DFT results

Compound	Symmetry	Functional	E_form [eV/atom]
MgCd2Hg3Te6	P3m1	DFT-PBEsol	-0.34